{"formula": "CdCN2", "sg": "R-3m", "case": "Mn substituting for Cd, 25% Mn", "xc": "DSH", "net magnetic moment of the simulation cell (spin only) [Bohr magnetons]": 5, "largest single-site spin moment (m_max) [Bohr magnetons]": 4.593}
{"formula": "chalcopyrite zinc germanium diarsenide", "case": "Ta on the Ge site, on 1 of 8 sublattice sites", "xc": "TASK", "net magnetic moment of the simulation cell (spin only) [Bohr magnetons]": 0.998, "largest single-site spin moment (m_max) [Bohr magnetons]": 0.705}
{"formula": "perovskite YTiO3", "case": "Mg on the Y site, on 1 of 8 sublattice sites", "xc": "HLE17", "net magnetic moment of the simulation cell (spin only) [Bohr magnetons]": 7, "largest single-site spin moment (m_max) [Bohr magnetons]": 0.863}
{"formula": "TiPt2Se3Te3", "sg": "P3m1", "case": "I on the Te site (site 1 of 3), on 1 of 12 sublattice sites", "xc": "HSE06+D3(BJ)", "net magnetic moment of the simulation cell (spin only) [Bohr magnetons]": 1.518}
{"formula": "Mg7BiTe8 (magnesium bismuth telluride)", "sg": "P-4m2", "case": "well-separated dopants", "xc": "r2SCAN meta-GGA", "net magnetic moment of the simulation cell (spin only) [Bohr magnetons]": 2, "largest single-site spin moment (m_max) [Bohr magnetons]": 0.412}
{"formula": "Sc3In3Ga2N8 (scandium indium gallium nitride)", "sg": "Cm", "case": "neutral Ga vacancy (5-fold site), 48-atom supercell", "xc": "r2SCAN+rVV10", "remark": "doubtful: the moment doesn't fit the electron count, so bands are partly filled on this k-mesh", "net magnetic moment of the simulation cell (spin only) [Bohr magnetons]": 2.551, "largest single-site spin moment (m_max) [Bohr magnetons]": 0.286}
{"formula": "monoclinic wolframite scandium orthoniobate", "case": "Hf on the Nb site, on 1 of 4 sublattice sites", "xc": "r2SCAN meta-GGA", "net magnetic moment of the simulation cell (spin only) [Bohr magnetons]": 1, "largest single-site spin moment (m_max) [Bohr magnetons]": 0.139}
{"formula": "Cs2CoSiO4", "sg": "Cmc21", "case": "B on the Si site, on 1 of 4 sublattice sites", "xc": "r2SCAN+rVV10", "net magnetic moment of the simulation cell (spin only) [Bohr magnetons]": 13, "largest single-site spin moment (m_max) [Bohr magnetons]": 2.740}
{"formula": "LiNbO3-type ZnTiO3", "sg": "R3c", "case": "Bi substituting for Ti, 1 in 8", "xc": "DFT (PBEsol)", "net magnetic moment of the simulation cell (spin only) [Bohr magnetons]": 0.926, "largest single-site spin moment (m_max) [Bohr magnetons]": 0.121}
{"formula": "rubidium copper trichloride", "sg": "C2/c", "case": "neutral Cl vacancy (site 2 of 3), 40-atom supercell", "xc": "DFT (PBEsol)", "remark": "doubtful", "net magnetic moment of the simulation cell (spin only) [Bohr magnetons]": 7}
{"formula": "ordered Mg0.25Zn0.75S", "sg": "P-43m", "case": "Bi on the S site, on 1 of 16 sublattice sites", "xc": "rMGGAC", "net magnetic moment of the simulation cell (spin only) [Bohr magnetons]": 1, "largest single-site spin moment (m_max) [Bohr magnetons]": 0.381}
{"formula": "Cs2Pt3Se4 (cesium platinum selenide)", "sg": "Fmmm", "case": "P on the Se site, on 1 of 16 sublattice sites", "xc": "r2SCAN+D3(BJ)", "net magnetic moment of the simulation cell (spin only) [Bohr magnetons]": 1, "largest single-site spin moment (m_max) [Bohr magnetons]": 0.199}
{"formula": "SrCa5S6 (strontium calcium sulfide)", "sg": "C2/m", "case": "Sb on the S site (site 1 of 2), on 1 of 18 sublattice sites", "xc": "r2SCAN+D3(BJ)", "net magnetic moment of the simulation cell (spin only) [Bohr magnetons]": 1, "largest single-site spin moment (m_max) [Bohr magnetons]": 0.459}
{"formula": "Al4CN2O", "sg": "I-42m", "case": "neutral C vacancy, 40-atom cell", "xc": "r2SCAN meta-GGA", "net magnetic moment of the simulation cell (spin only) [Bohr magnetons]": 2, "largest single-site spin moment (m_max) [Bohr magnetons]": 0.070}
{"formula": "Sc4InGa3N8 (scandium indium gallium nitride)", "sg": "P3m1", "case": "neutral Sc vacancy (site 4 of 4), 48-atom supercell", "xc": "r2SCAN meta-GGA", "net magnetic moment of the simulation cell (spin only) [Bohr magnetons]": 3, "largest single-site spin moment (m_max) [Bohr magnetons]": 0.700}
{"formula": "Al2Te5", "sg": "C2/m", "case": "Ge substituting for Al, 1 in 10", "xc": "rVV10", "remark": "doubtful", "net magnetic moment of the simulation cell (spin only) [Bohr magnetons]": 0.426, "largest single-site spin moment (m_max) [Bohr magnetons]": 0.059}